Calculated properties

Compound; Symmetry; System; Theory; Remark; Result; measured
L10 PtMn; -; -; SCAN; doubtful: the run may have ended in a false, metastable or unconverged electronic or spin state; average DOS within approximately ±0.4 eV of the Fermi level 0.364 states/eV per atom; -
hcp aluminum; P63/mmc; -; GGA-PBEsol; -; "average DOS within approximately ±0.2 eV of the Fermi level 0.424 states/eV per atom; average electron speed at the Fermi level 14.62 10⁵ m/s"; -
cotunnite-type cadmium fluoride; -; -; GGA-PBEsol; -; effective mass of electrons 0.33 m₀; CdF2 (Fm-3m): electron mass = 0.4 m_e
RhCoRu2Ni2; Cm; at 4 GPa; DFT-LDA; -; total magnetic moment per atom 0.24 Bohr magnetons per atom; -
Mo2VSe2Te4; P3m1; +2% biaxial strain in the (0001) plane; revTPSS; -; total magnetic moment per atom 0.12 Bohr magnetons per atom; -
Sc2STe2; R-3m; -; HSE; -; calculated E_gap 0.48 eV; -
Mg2CdZnO4; P3m1; +2.4% biaxial strain in the (0001) plane; HISS; -; calculated E_gap 3.04 eV; -
LiIrGe2O6; R3; -; MACE-MPA-0 (machine-learned potential); -; lowest optical-branch frequency at the BZ center (negative for an imaginary mode) 151.6 cm^-1; -
TaMo2Se2Te4; P3m1; -; DFT-LDA; -; cell volume per atom 23.4 Å^3/atom; -
Ti6NbAl5 intermetallic; P2/m; -; TM; -; average DOS within approximately ±0.4 eV of the Fermi level 0.824 states/eV per atom; -
manganese antimonide Mn2Sb3; R-3c; -; HSE; -; "average DOS within approximately ±0.2 eV of the Fermi level 0.450 states/eV per atom; spin polarization around the Fermi energy -10.15 %; maximum local spin moment 3.522 μ_B"; -
ordered HfGe0.5Si0.5O4; P-4m2; +0.5% biaxial strain in the (001) plane; GGA-PBEsol; -; "lattice constant a 3.780 Å; lattice constant c 9.907 Å; mass density 6.872 g/cm3; mean distance to the closest neighbouring atom 1.882 Å; minimum first-shell distance around Si 1.735 Å; distance from Si to its farthest first-shell neighbor 1.910 Å"; -
Fe6Co2PdNi intermetallic; P4mm; -; MACE-MPA-0 (machine-learned potential); -; cell volume per atom 12.2 Å^3/atom; -
L12 Ag3In; -; +1.2% uniaxial strain along [111]; PET-OMat-S (machine-learned potential); -; "E(ε) − E(0) 0.679 meV atom⁻¹; uniaxial stress (tension positive) 0.936 GPa"; -
CuAu-type copper indium sulfide; -; -; r²SCAN; -; median of the optical transition energies 4.549 eV; -
TaGeW2Si2; Amm2; at 20 GPa; HSE; -; average DOS within approximately ±0.2 eV of the Fermi level 0.421 states/eV per atom; -